r2SCAN meta-GGA predicts that the 197Au Mössbauer resonance in tetragonal Nb₂AuSn (I4/mmm) has an Au quadrupole splitting of -2.43 mm/s, a Vzz(Au) of -22.9 ×10²¹ V/m² and an electric field gradient asymmetry η at the gold nucleus of 0.00.

r2SCAN with HSE06 band edges predicts that Hgᵢ in rhombohedral MgHgO₂ (R3̄m) has a (+1/+2) charge transition level below the CBM of 1.09 eV and a (-1/0) charge transition level below the CBM of 0.35 eV.

r2SCAN+rVV10 gives orthorhombic Ba₂LaMnSe₅ (Cmc2₁) a root-mean-square displacement of Ba along one axis at 0 K of 0.041 angstrom, a root-mean-square displacement of La along one axis at 0 K of 0.039 angstrom, a root-mean-square displacement of Mn along one axis at 0 K of 0.051 angstrom and a root-mean-square displacement of Se along one axis at 0 K of 0.048 angstrom.

r2SCAN meta-GGA predicts that the 193Ir Mössbauer resonance in trigonal ZnCoIrO₆ (P3̄1c) has an Ir quadrupole splitting of 1.10 mm/s, a Vzz(Ir) of 7.12 ×10²¹ V/m² and an electric field gradient asymmetry η at the iridium nucleus of 0.13.

r2SCAN with HSE06 band edges gives Mg_In in monoclinic BaIn₂O₄ (P2₁/m) (Wyckoff site 2e at 0.84, 0.25, 0.89, growth conditions giving the lowest defect formation energy) an energy of formation for net charge 0 with the electron chemical potential at the VBM of 1.53 eV.

r2SCAN meta-GGA gives monoclinic CaAc₂IrO₆ (P2₁/c) an absolute value of the spin moment μS at the Ir site (SOC included) of 0.09 μB and a total spin moment (SOC included) of 0.16 μB per formula unit.

r2SCAN meta-GGA predicts that Ca2Pt3In (R-3m) has a Vzz(Pt) of -24.0 ×10²¹ V/m² and an electric field gradient asymmetry η at the platinum nucleus of 0.47.

r2SCAN+rVV10 gives monoclinic TeSe₂ (P2₁) (T/K = 300) a phonon frequency at 50% of cumulative κ_lat (grain size 100 nm) of 38 cm-1 and a phonon frequency at 90% of cumulative κ_lat (grain size 100 nm) of 85 cm-1.

r2SCAN + spin-orbit coupling predicts that orthorhombic FeCl₂F (Pnna) has a Fe orbital moment for magnetization along the b axis of 0.026 μB, a Cl orbital moment for magnetization along the b axis of 0.005 μB, a Fe orbital moment for magnetization along the a axis of 0.023 μB and a Cl orbital moment for magnetization along the a axis of 0.005 μB.

r2SCAN + spin-orbit coupling predicts that tetragonal LaMgMnGe₂ (I4̄m2) has a magnetic anisotropy constant K of 0.11 MJ/m³, a magnetocrystalline anisotropy (MCA) of 0.075 meV per magnetic atom, an anisotropy field Ba of 0.72 T and a magnetic hardness parameter κ of 0.95.

r2SCAN+rVV10 predicts that a C2/m CuAl(112̄)/I4₁/amd Sn(110) stack (remark: the work of separation and contact potential missed their lab checks) has a work function of CuAl minus that of Sn of -0.15 eV.

r2SCAN + spin-orbit coupling predicts that tetragonal GaTiSbO₆ (P4₂nm) has a thermopower S (undoped, a direction, 900 K) of 320 uV/K and a Sc (undoped, 900 K) of -705 uV/K.